Within LAK, tetragonal ordered Zr0.5Ti0.5SiO4 [I-4m2] is found to have a median energy of the optical transitions of 8.361 eV.
Within HSE06+BSE, VSeSH [Pm] is found to have a median energy of the optical transitions of 3.542 eV.
Within r2SCAN meta-GGA, rock-salt KBr is found to have a median energy of the optical transitions of 9.862 eV.
monoclinic MgBeGe2P4 [C2] was studied in N12-SX, where its median energy of the optical transitions equals 5.425 eV.
trigonal In2GaN3 [P31m] was studied in DFT (PBEsol), where its median energy of the optical transitions equals 4.620 eV.
Within DFT (PBEsol), rhombohedral BiAlO3 is found to have a median energy of the optical transitions of 6.085 eV.
Within r2SCAN meta-GGA, tetragonal ordered MgS0.75Te0.25 [P-4m2] is found to have a median energy of the optical transitions of 6.818 eV.
OsIn3 [P42/mnm] was studied in DFT (PBEsol), where its median energy of the optical transitions equals 2.759 eV.
Within DFT (PBEsol), monoclinic ordered Cd0.2Hg0.2Mg0.1Zn0.5Se [Pm] is found to have a median energy of the optical transitions of 4.548 eV and an energy of mixing from CdHgZn3Se5 and CdHgMg3Se5 in the R3m structure of 3.576 meV/atom.
Zr2TiS3Se3 [R3] was studied in HSE06+D3, where its median energy of the optical transitions equals 3.931 eV.
orthorhombic ordered In0.2Al0.8Sb [Imm2] was studied in evGW0@r2SCAN, where its median energy of the optical transitions equals 4.075 eV.
triclinic SiSbTe2S [P1] was studied in HSE06+D3(BJ), where its median energy of the optical transitions equals 3.318 eV.
Within DFT (PBEsol), orthorhombic LuScInF7 [Immm] is found to have a median energy of the optical transitions of 8.563 eV and an energy of mixing from Sc2InF7 and Lu2InF7 in the Cmmm structure of 1.185 meV/atom.
Within HSE06 hybrid DFT, monoclinic In2Ga3BAs6 [Pm] is found to have a median energy of the optical transitions of 4.561 eV.
Within HSE06 hybrid DFT, cubic CaH2 [Fm-3m] is found to have a median energy of the optical transitions of 7.987 eV.
Within mTASK, monoclinic AgGaP2Se4S2 [C2] is found to have a median energy of the optical transitions of 6.428 eV.
Tl2CdTiO4 [I-4] was studied in r2SCAN50+SOC, where its median energy of the optical transitions equals 9.384 eV.
monoclinic Li10CuAgO8 [C2/m] was studied in HSE06 hybrid DFT, where its median energy of the optical transitions equals 6.540 eV and its energy of mixing from Li5CuO4 and Li5AgO4 in the C2/m structure equals 3.060 meV/atom.
HfTi2SiO8 [Cmmm] was studied in PBEsol0, where its median energy of the optical transitions equals 9.383 eV.
Li4SrBi2 [C2/m] was studied in EV93, where its median energy of the optical transitions equals 2.934 eV.
orthorhombic Cu2CdGeSe2S2 [Fmm2] was studied in HSE06 hybrid DFT, where its median energy of the optical transitions equals 5.273 eV.
Within HSE06 hybrid DFT, Cd4S3Te [Cm] is found to have a median energy of the optical transitions of 6.267 eV.
orthorhombic LiMg2InSe4 [Ama2] was studied in B3PW91, where its median energy of the optical transitions equals 7.166 eV.
monoclinic NaSbSe2 [C2/m] was studied in DFT (PBEsol), where its median energy of the optical transitions equals 3.034 eV.
monoclinic Sn2TeSeO10 [C2] was studied in B3PW91, where its median energy of the optical transitions equals 10.46 eV.
Within DFT (PBEsol), triclinic IrRh3P8 [P1] is found to have a median energy of the optical transitions of 3.416 eV and an energy of mixing from RhP2 and IrP2 in the P21/c structure of -0.462 meV/atom.
Within DD-RSH-CAM, zircon-type LuVO4 [I4_1/amd] is found to have a median energy of the optical transitions of 10.58 eV.
monoclinic ZnHgV2O7 [C2] was studied in DFT (PBEsol), where its median energy of the optical transitions equals 5.375 eV and its energy of mixing from Zn2V2O7 and Hg2V2O7 in the C2/m structure equals -1.518 meV/atom.
AgCu2PS4 [Pmn21] was studied in r2SCAN meta-GGA, where its median energy of the optical transitions equals 5.004 eV.
orthorhombic SrYCuSeTe2 [Cmcm] was studied in B3LYP, where its median energy of the optical transitions equals 5.688 eV.
Ba2BiSbO6 [C2/m] was studied in HSE06 hybrid DFT, where its median energy of the optical transitions equals 8.498 eV.
Within DD-r2SCANH, tetragonal HfGeO4 [P4/nbm] is found to have a median energy of the optical transitions of 12.22 eV.